DFT results

formula	system	functional	remark	result
N_O defect in a-Ga-Zn-O (Ga/Zn = 5/1)	in place of an O atom that had three Ga nearest neighbors at 1.79, 1.88 and 1.91 Å	DD-PBE0	a learned potential made the glass; not checked against measurements, and a related check on crystals missed; a single hole may be bound too weakly; one site in one model	effective correlation energy U 0.20 eV
amorphous SiO$_2$ slab bearing 4.1 OH per square nanometer of surface	band of the O-H stretch of OH bonded to Si (2 modes per cell) at the reacting site before the step O-H* + SiH2I2 → O-SiH2I* + HI, supercell cross-section 1.5 nm²	PBEsol	not checked against measurements; one small patch, and a learned potential made the glass	infrared intensity (per cell, field normal to the surface) 67 km/mol